Calculated properties

[r2SCAN+rVV10] S substituting for Co at the coincidence interface of B20 CoSi(001) with two sheets of graphene, substituting on the most open Co site, one solute atom per 0.77 nm², matched at 4:15 surface cells, rotated by 15°, graphene strained by 0.8% and -3% (remark: not checked against measurements; an idealized interface, with no sites tried inside the graphene; may not be fully relaxed; the host has moments that may be an artifact; the interface was relaxed in a higher electronic state; the solute relaxes over 1 Å off that site): segregation energy relative to a substitutional site in bulk CoSi (negative = favorable segregation) = -4.67 eV
[LAK] Al on Hf's site in a stack of amorphous HfO2 and amorphous SiO2 between TiN(001) electrodes with 1.7 more O per nm², 11.1 Å from the electrode's outer plane at interface 1 (with the amorphous HfO2) and 1.1 Å from the boundary between the oxides, in the amorphous HfO2, at a site bonded to 6 O, 8.6×10¹³ per cm² (remark: one site in one model): charge state at the electrode Fermi level = -1 e, defect-induced gain in Bader electrons of the electrode = -0.42, Bader charge on Al = 2.60 e
[r2SCAN-D4/SMD//B3LYP-D4] attack by H₂O₂, with retention of its O–O bond, that ruptures the Nb–O bond of a NbO(OH)₂-ONbO(OH)₂ cluster representing Nb₂O₅ in aqueous medium, 3 additional explicit waters, etchant concentration 1 mol/L, via initial coordination of the entering group to the metal (remark: this method missed its lab check; includes the metal's uptake of water; the metal may hold too few waters; forms with a further bridge, which can be much lower, were left out): ΔG_RC relative to isolated reactants (T = 25 °C) = -4.3 kJ/mol, ΔG for forming the first intermediate, with the bond unbroken and a new non-water ligand on the metal, from the separate reactants at 25 °C = -13.0 kJ/mol, relative free energy of the second transition structure (H transfer) at 25 °C, with the sum of the isolated reactants set to zero = -7.9 kJ/mol, G(INT2) − G(separated reactants) at 25 °C (bond intact, new non-aqua ligand on the metal) = -15.5 kJ/mol, G(INT3) − G(separated reactants) at 25 °C with the bond intact and a new non-water group bound to the metal = -26.2 kJ/mol, Gibbs energy ΔG of the post-reactive complex relative to the reactants at infinite separation (25 °C) = -31.5 kJ/mol
[r2SCAN+rVV10 + transition-state theory with a kT/h prefactor] O vacancy in the vicinity of the a-In₃GaZn₂O₈/a-Al₂O₃ interface, 2.4 Å into the amorphous In3GaZn2O8 from interface 2, total charge 0, reaction: the O vacancy + H2 → 2 H on its cations (remark: one path at one site in one model; not checked against measurements): common logarithm of the forward rate coefficient in s⁻¹, with zero-point correction, at 125 °C = -2.5, common logarithm of the forward rate coefficient in s⁻¹, with zero-point correction, at 400 °C = 4.0, log10 of the backward rate constant in s⁻¹, including ZPE correction, at 125 °C = 3.1, log10 of the backward rate constant in s⁻¹, including ZPE correction, at 400 °C = 7.4